Within GGA-PBEsol, intermetallic ScRhAu2 (space group P4/mmm, no. 123) is found to have a lowest optical phonon at the zone centre (negative if imaginary) of 98.92 cm⁻¹.

Within r²SCAN, the gallium aluminum antimonide GaAl2Sb3 (space group I-4m2, no. 119) (at 0.5 GPa) is found to have a lowest optical phonon at the zone centre (negative if imaginary) of 62.75 cm⁻¹, a mean lattice thermal conductivity at 300 K of 41.14 W/(m K), a lattice thermal conductivity across the c axis at 300 K of 43.28 W/(m K) and a mean lattice thermal conductivity at 300 K with a single isotope of each element of 42.07 W/(m K).

Within GGA-PBEsol, Ga3AlP3Sb (space group Cm, no. 8) is found to have a lowest optical phonon at the zone centre (negative if imaginary) of 52.87 cm⁻¹.

Au2CuSbSe4 (space group I-42m, no. 121) (at 1.5 GPa) was studied in GGA-PBEsol, where its lowest optical phonon at the zone centre (negative if imaginary) equals 20.26 cm⁻¹.

Within r²SCAN, Pb2Zn3S2Se3 (space group R3m, no. 160) (on the lattice of Hg2Zn3S2Se3) is found to have a lowest optical phonon at the zone centre (negative if imaginary) of -52.25 cm⁻¹.

Within GGA-PBEsol, GaAl3Sb3As (space group Pmm2, no. 25) (+0.75% biaxial strain in the (100) plane) is found to have a lowest optical phonon at the zone centre (negative if imaginary) of 57.59 cm⁻¹.

the lead bismuth selenide Pb3Bi2Se6 (space group R-3m, no. 166) was studied in r2SCAN+rVV10, where its lowest optical phonon at the zone centre (negative if imaginary) equals 21.58 cm⁻¹.

Within r²SCAN, NbAu5 (space group Cmmm) is found to have a lowest optical phonon at the zone centre (negative if imaginary) of 52.52 cm⁻¹.

the hafnium titanium selenide Hf2TiSe6 (space group R-3, no. 148) (+1.5% biaxial strain in the (0001) plane) was studied in r2SCAN+D3(BJ), where its lowest optical phonon at the zone centre (negative if imaginary) equals 56.04 cm⁻¹.

Within HSEsol, intermetallic YAu (space group Cmcm, no. 63) is found to have a lowest optical phonon at the zone centre (negative if imaginary) of 73.89 cm⁻¹.

Zr2Al (space group P63/mmc) (on the lattice of Ti2Al) was studied in HSE06, where its lowest optical phonon at the zone centre (negative if imaginary) equals 124.5 cm⁻¹.

Within r²SCAN, the lutetium rhodium fluoride LuRhF6 (space group R-3, no. 148) is found to have a lowest optical phonon at the zone centre (negative if imaginary) of 123.0 cm⁻¹, a mean electronic relative permittivity of 2.642 and a long-wavelength refractive index (mean over directions) of 1.625.